* SiO2 on Si(001), Si dangling bond (backed by three Si, a model of the Pb1 centre) with As in place of the Si (charge 0; 0.5 Å into the Si from the interface; nearest its centre are As at 0.0 Å, Si at 2.4 Å and Si at 2.4 Å) in a stack: PBEsol on HSE06 geometries (remark: atoms' shifts narrowly missed their lab check; one small model of the interface) initial-state O 1s BE with the defect minus that without it, for one atom 3.6 Å from the defect center -0.02 eV, initial-state O 1s BE with the defect minus that without it, for one atom 3.7 Å from the defect center -0.01 eV, mean initial-state Si 2p core-level shift (CLS) in binding energy due to the defect for 2 atoms at 3.8 Å from its centre -0.02 eV, mean initial-state Si 2p core-level shift (CLS) in binding energy due to the defect for 3 atoms at 3.9 Å from its centre -0.01 eV, initial-state Si 2p BE with the defect minus that without it, for one atom 4.0 Å from the defect center 0.02 eV, initial-state Si 2p BE with the defect minus that without it, for one atom 4.1 Å from the defect center 0.03 eV
* (100)-oriented orthorhombic Hf0.5Zr0.5O2 on amorphous SiO2, O vacancy (charge +2; 0.6 Å into the amorphous SiO2 from the interface; nearest its centre are O at 1.5 Å, O at 2.0 Å and Si at 2.2 Å) in a stack: PBEsol on HSE06 geometries (remark: atoms' shifts narrowly missed their lab check; one small model of the interface; the alloy is an ordered stand-in; includes a wider rearrangement of the stack; atoms move off their sites) initial-state ΔBE(O 1s) due to the defect (single atom, higher ΔBE of 2 site types 3.3 Å from defect center) 0.42 eV, initial-state O 1s BE with the defect minus that without it, for one atom 3.4 Å from the defect center 1.03 eV, initial-state Si 2p BE with the defect minus that without it, for one atom 3.4 Å from the defect center 1.44 eV, initial-state O 1s BE with the defect minus that without it, for one atom 3.5 Å from the defect center 0.69 eV, initial-state Zr 3d BE with the defect minus that without it, for one atom 3.5 Å from the defect center 0.28 eV
* monoclinic HfO2(010) between tungsten(110) electrodes, N on O's site (1.5 Å outside the electrode's outer plane; nearest its centre are N at 0.0 Å, W at 2.1 Å and Hf at 2.1 Å) in a stack: PBEsol on r²SCAN geometries (remark: atoms' shifts narrowly missed their lab check; one small model of the interface; atoms move off their sites) initial-state O 1s BE with the defect minus that without it, for one atom 3.5 Å from the defect center 0.01 eV, initial-state O 1s BE with the defect minus that without it, for one atom 3.6 Å from the defect center -0.08 eV, initial-state O 1s BE with the defect minus that without it, for one atom 3.7 Å from the defect center -0.09 eV, initial-state W 4f BE with the defect minus that without it, for one atom 3.7 Å from the defect center 0.02 eV, defect-induced W 4f core-level binding energy shift (initial-state approximation, single atom at 3.8 Å from the defect centre, lower-valued of 2 groups there) -0.46 eV, initial-state ΔBE(W 4f) due to the defect (single atom, higher ΔBE of 2 site types 3.8 Å from defect center) -0.05 eV
* TaN(001)/a-HfO2/TaN(001) (+4.8 O/nm²), N vacancy (0.3 Å outside the electrode's outer plane; nearest its centre are O at 1.1 Å, Ta at 2.0 Å and Ta at 2.1 Å) in a stack: PBEsol on r²SCAN geometries (remark: atoms' shifts narrowly missed their lab check; one small model of the interface; the stack has a lower, rebuilt form; includes a wider rearrangement of the stack; atoms move off their sites) initial-state O 1s BE with the defect minus that without it, for one atom 1.1 Å from the defect center 1.21 eV, initial-state Ta 4f BE with the defect minus that without it, for one atom 2.0 Å from the defect center 0.32 eV, initial-state Ta 4f BE with the defect minus that without it, for one atom 2.1 Å from the defect center 0.08 eV, defect-induced Ta 4f core-level binding energy shift (initial-state approximation, single atom at 2.3 Å from the defect centre, 3rd highest in value of 3 groups there) -0.60 eV, defect-induced chemical shift of the tantalum 4f binding energy (initial state, one atom, 2nd highest value among 3 environments at 2.3 Å from the defect centre) -0.40 eV, initial-state contribution to the defect-induced Ta 4f binding-energy shift ΔEB of an individual atom 2.3 Å from the defect center (algebraically largest of 3 distinct shifts at that distance) 0.00 eV
* HfO2/SiO2 gate stack on Si(001), O vacancy (charge +2; 0.1 Å into the amorphous HfO2 from the SiO2/HfO2 interface nearest the channel's upper face; nearest its centre are O at 0.7 Å, Hf at 2.2 Å and Hf at 2.3 Å) in a stack: PBEsol on HSE06 geometries (remark: atoms' shifts narrowly missed their lab check; one small model of the interface; includes a wider rearrangement of the stack; atoms move off their sites) initial-state O 1s BE with the defect minus that without it, for one atom 0.7 Å from the defect center 0.18 eV, initial-state Hf 4f BE with the defect minus that without it, for one atom 2.2 Å from the defect center 0.29 eV, initial-state Hf 4f BE with the defect minus that without it, for one atom 2.3 Å from the defect center 0.21 eV, initial-state O 1s BE with the defect minus that without it, for one atom 2.3 Å from the defect center 0.67 eV, initial-state Hf 4f BE with the defect minus that without it, for one atom 2.6 Å from the defect center 0.14 eV, initial-state Si 2p BE with the defect minus that without it, for one atom 2.7 Å from the defect center 1.05 eV
* a-Al2O3-coated a-In3GaZn2O8, O vacancy with added S (charge +6; 1.1 Å into the amorphous In3GaZn2O8 from the interface; nearest its centre are S at 0.0 Å, O at 1.5 Å and O at 1.5 Å) in a stack: PBEsol on HSE06 geometries (remark: atoms' shifts narrowly missed their lab check; one small model of the interface; includes a wider rearrangement of the stack; an unsure alignment; atoms move off their sites; the passivant doesn't stay bonded at the defect) mean initial-state O 1s core-level shift (CLS) in binding energy due to the defect for 2 atoms at 3.0 Å from its centre 1.48 eV, initial-state O 1s BE with the defect minus that without it, for one atom 3.2 Å from the defect center 1.26 eV, initial-state Al 2p BE with the defect minus that without it, for one atom 3.2 Å from the defect center 1.24 eV, initial-state In 3d BE with the defect minus that without it, for one atom 3.2 Å from the defect center 1.60 eV, initial-state O 1s BE with the defect minus that without it, for one atom 3.4 Å from the defect center 1.08 eV, initial-state Al 2p BE with the defect minus that without it, for one atom 3.6 Å from the defect center 1.61 eV
* HfO2 on Si(001), O vacancy (charge 0; 2.7 Å into the amorphous HfO2 from the interface; nearest its centre are Hf at 2.1 Å, Hf at 2.1 Å and Hf at 2.1 Å) in a stack: PBEsol on HSE06 geometries (remark: atoms' shifts narrowly missed their lab check; one small model of the interface) initial-state O 1s BE with the defect minus that without it, for one atom 2.8 Å from the defect center 0.25 eV, mean initial-state O 1s core-level shift (CLS) in binding energy due to the defect for 3 atoms at 2.9 Å from its centre 0.08 eV, initial-state Hf 4f BE with the defect minus that without it, for one atom 2.9 Å from the defect center -0.16 eV, initial-state O 1s BE with the defect minus that without it, for one atom 3.0 Å from the defect center 0.00 eV, initial-state O 1s BE with the defect minus that without it, for one atom 3.2 Å from the defect center 0.06 eV, initial-state Hf 4f BE with the defect minus that without it, for one atom 3.4 Å from the defect center 0.11 eV
* model 2 of the amorphous SiO2/amorphous InGaZnO4 heterostructure, N on O's site with added H (charge +6; 0.2 Å into the amorphous InGaZnO4 from the interface; nearest its centre are O at 1.4 Å, O at 1.9 Å and N at 1.9 Å) in a stack: PBEsol on HSE06 geometries (remark: atoms' shifts narrowly missed their lab check; one small model of the interface; includes a wider rearrangement of the stack; an unsure alignment) initial-state O 1s BE with the defect minus that without it, for one atom 1.4 Å from the defect center 3.48 eV, initial-state O 1s BE with the defect minus that without it, for one atom 1.9 Å from the defect center 2.33 eV, initial-state Si 2p BE with the defect minus that without it, for one atom 2.2 Å from the defect center 1.42 eV, defect-induced O 1s core-level binding energy shift (initial-state approximation, single atom at 2.4 Å from the defect centre, lower-valued of 2 groups there) 1.23 eV, initial-state ΔBE(O 1s) due to the defect (single atom, higher ΔBE of 2 site types 2.4 Å from defect center) 1.43 eV, initial-state Zn 2p BE with the defect minus that without it, for one atom 2.5 Å from the defect center 1.42 eV
* amorphous HfO2 on amorphous InGa3Zn2O8, O vacancy with added F (charge +1; 1.1 Å into the amorphous InGa3Zn2O8 from the interface; nearest its centre are F at 0.0 Å, Hf at 2.0 Å and O at 2.6 Å) in a stack: PBEsol on HSE06 geometries (remark: atoms' shifts narrowly missed their lab check; one small model of the interface; includes a wider rearrangement of the stack) defect-induced O 1s core-level binding energy shift (initial-state approximation, single atom at 2.9 Å from the defect centre, lower-valued of 2 groups there) 0.28 eV, initial-state ΔBE(O 1s) due to the defect (single atom, higher ΔBE of 2 site types 2.9 Å from defect center) 0.55 eV, initial-state Ga 2p BE with the defect minus that without it, for one atom 3.0 Å from the defect center 0.22 eV, initial-state O 1s BE with the defect minus that without it, for one atom 3.1 Å from the defect center -0.44 eV, initial-state O 1s BE with the defect minus that without it, for one atom 3.2 Å from the defect center 0.10 eV, initial-state O 1s BE with the defect minus that without it, for one atom 3.4 Å from the defect center -0.15 eV
* Si4O5N2-covered Si(001), Si dangling bond (backed by two N and one O) with added Cl (charge 0; 2.3 Å into the amorphous Si4O5N2 from the interface; nearest its centre are Cl at 1.0 Å, Si at 1.0 Å and O at 2.0 Å) in a stack: PBEsol on HSE06 geometries (remark: atoms' shifts narrowly missed their lab check; one small model of the interface) initial-state O 1s BE with the defect minus that without it, for one atom 3.7 Å from the defect center -0.02 eV, initial-state Si 2p BE with the defect minus that without it, for one atom 3.7 Å from the defect center 0.04 eV, initial-state Si 2p BE with the defect minus that without it, for one atom 3.8 Å from the defect center 0.14 eV, initial-state N 1s BE with the defect minus that without it, for one atom 4.0 Å from the defect center 0.08 eV, initial-state N 1s BE with the defect minus that without it, for one atom 4.3 Å from the defect center 0.02 eV
* a-HfO2-coated a-In2O3, O vacancy with added N (charge +4; spin moment 1 μB; 0.3 Å into the amorphous In2O3 from the interface; nearest its centre are N at 0.0 Å, O at 1.3 Å and O at 1.4 Å) in a stack: PBEsol on HSE06 geometries (remark: atoms' shifts narrowly missed their lab check; one small model of the interface; includes a wider rearrangement of the stack; atoms move off their sites) initial-state O 1s BE with the defect minus that without it, for one atom 3.6 Å from the defect center 0.63 eV, initial-state O 1s BE with the defect minus that without it, for one atom 3.7 Å from the defect center 0.80 eV, initial-state In 3d BE with the defect minus that without it, for one atom 3.8 Å from the defect center 0.33 eV
* SiO2 on (1-100)-oriented SiC (4H polytype), interstitial C (charge 0; 5.7 Å into the amorphous SiO2 from the interface; nearest its centre are C at 0.0 Å, O at 1.2 Å and Si at 1.9 Å) in a stack: PBEsol on HSE06 geometries (remark: atoms' shifts narrowly missed their lab check; one small model of the interface) initial-state O 1s BE with the defect minus that without it, for one atom 1.2 Å from the defect center 0.32 eV, initial-state Si 2p BE with the defect minus that without it, for one atom 1.9 Å from the defect center -0.56 eV, initial-state Si 2p BE with the defect minus that without it, for one atom 2.0 Å from the defect center -0.36 eV, initial-state O 1s BE with the defect minus that without it, for one atom 2.6 Å from the defect center 0.27 eV, initial-state O 1s BE with the defect minus that without it, for one atom 2.7 Å from the defect center 0.17 eV, initial-state O 1s BE with the defect minus that without it, for one atom 2.8 Å from the defect center 0.12 eV
* GeO2-covered Ge(001), interstitial H (charge +1; 1.0 Å into the amorphous GeO2 from the interface; nearest its centre are H at 0.0 Å, O at 1.0 Å and O at 1.5 Å) in a stack: PBEsol on HSE06 geometries (remark: atoms' shifts narrowly missed their lab check; one small model of the interface) initial-state O 1s BE with the defect minus that without it, for one atom 1.0 Å from the defect center 1.87 eV, initial-state O 1s BE with the defect minus that without it, for one atom 1.5 Å from the defect center 0.92 eV, initial-state Ge 2p BE with the defect minus that without it, for one atom 2.3 Å from the defect center 0.96 eV, initial-state Ge 2p BE with the defect minus that without it, for one atom 2.4 Å from the defect center 0.68 eV, initial-state Ge 2p BE with the defect minus that without it, for one atom 2.6 Å from the defect center 0.69 eV, initial-state O 1s BE with the defect minus that without it, for one atom 2.7 Å from the defect center 0.72 eV
* SiO2 on polar Al0.25Ga0.75N surfaces, N dangling bond (backed by two Ga and one Al) (charge 0; spin moment 1 μB; 1.1 Å into the Al0.25Ga0.75N from the interface at the N face (000-1) of Al0.25Ga0.75N; nearest its centre are N at 0.0 Å, Al at 1.9 Å and Ga at 1.9 Å) in a stack: PBEsol on HSE06 geometries (remark: atoms' shifts narrowly missed their lab check; one small model of the interface) initial-state O 1s BE with the defect minus that without it, for one atom 3.1 Å from the defect center -0.03 eV, mean initial-state N 1s core-level shift (CLS) in binding energy due to the defect for 2 atoms at 3.1 Å from its centre -0.06 eV, mean initial-state N 1s core-level shift (CLS) in binding energy due to the defect for 3 atoms at 3.2 Å from its centre -0.02 eV, initial-state N 1s BE with the defect minus that without it, for one atom 3.3 Å from the defect center -0.02 eV, initial-state O 1s BE with the defect minus that without it, for one atom 3.4 Å from the defect center -0.10 eV
* a-Al2O3-coated a-InGaZnO4, W on Ga's site with added H (charge +4; 6.7 Å into the amorphous InGaZnO4 from the interface; nearest its centre are O at 1.0 Å, H at 1.9 Å and W at 1.9 Å) in a stack: PBEsol on HSE06 geometries (remark: atoms' shifts narrowly missed their lab check; one small model of the interface; includes a wider rearrangement of the stack) initial-state O 1s BE with the defect minus that without it, for one atom 2.8 Å from the defect center 1.40 eV, initial-state O 1s BE with the defect minus that without it, for one atom 2.9 Å from the defect center 0.37 eV, initial-state O 1s BE with the defect minus that without it, for one atom 3.3 Å from the defect center 0.67 eV, initial-state O 1s BE with the defect minus that without it, for one atom 3.5 Å from the defect center 0.91 eV, initial-state O 1s BE with the defect minus that without it, for one atom 3.6 Å from the defect center 0.25 eV, initial-state In 3d BE with the defect minus that without it, for one atom 3.9 Å from the defect center 0.63 eV
* a-HfO2-coated a-InGaZn4O7, O vacancy with added N (charge +1; 0.2 Å into the amorphous HfO2 from the interface; nearest its centre are N at 0.0 Å, O at 1.5 Å and Ga at 1.9 Å) in a stack: PBEsol on HSE06 geometries (remark: atoms' shifts narrowly missed their lab check; one small model of the interface) initial-state O 1s BE with the defect minus that without it, for one atom 1.5 Å from the defect center 2.40 eV, initial-state Ga 2p BE with the defect minus that without it, for one atom 1.9 Å from the defect center 0.16 eV, initial-state Zn 2p BE with the defect minus that without it, for one atom 2.1 Å from the defect center 0.33 eV, initial-state Hf 4f BE with the defect minus that without it, for one atom 2.3 Å from the defect center 0.18 eV, initial-state O 1s BE with the defect minus that without it, for one atom 2.8 Å from the defect center 0.28 eV, initial-state Hf 4f BE with the defect minus that without it, for one atom 2.9 Å from the defect center 0.50 eV
* Al2O3 on (0001)-oriented SiC (4H polytype), O vacancy (charge 0; 1.8 Å into the amorphous Al2O3 from the interface at the C face (000-1) of 4H-SiC; nearest its centre are Al at 1.5 Å, Al at 1.8 Å and Al at 1.9 Å) in a stack: PBEsol on HSE06 geometries (remark: atoms' shifts narrowly missed their lab check; one small model of the interface) initial-state O 1s BE with the defect minus that without it, for one atom 2.7 Å from the defect center 0.12 eV, initial-state O 1s BE with the defect minus that without it, for one atom 2.8 Å from the defect center -0.07 eV, defect-induced O 1s core-level binding energy shift (initial-state approximation, single atom at 2.9 Å from the defect centre, lower-valued of 2 groups there) -0.16 eV, initial-state ΔBE(O 1s) due to the defect (single atom, higher ΔBE of 2 site types 2.9 Å from defect center) 0.03 eV, initial-state C 1s BE with the defect minus that without it, for one atom 2.9 Å from the defect center -0.02 eV, initial-state Al 2p BE with the defect minus that without it, for one atom 3.0 Å from the defect center 0.13 eV
* SiO2/GaN(1-100) interface, N vacancy with added 2 H (charge +3; 0.3 Å into the amorphous SiO2 from the interface; nearest its centre are O at 1.5 Å, Ga at 2.0 Å and H at 2.0 Å) in a stack: PBEsol on HSE06 geometries (remark: atoms' shifts narrowly missed their lab check; one small model of the interface; atoms move off their sites; the passivant doesn't stay bonded at the defect; a lower structure may be missing) initial-state O 1s BE with the defect minus that without it, for one atom 1.5 Å from the defect center 1.91 eV, initial-state Ga 2p BE with the defect minus that without it, for one atom 2.0 Å from the defect center 1.97 eV, initial-state N 1s BE with the defect minus that without it, for one atom 2.5 Å from the defect center 1.44 eV, initial-state Ga 2p BE with the defect minus that without it, for one atom 2.6 Å from the defect center 1.56 eV, initial-state O 1s BE with the defect minus that without it, for one atom 2.7 Å from the defect center 3.76 eV, initial-state Si 2p BE with the defect minus that without it, for one atom 2.7 Å from the defect center 1.42 eV